Computed values

r2SCAN predicts that Li2PO3F (R-3) has a magnetic moment of 0.00 μB per atom.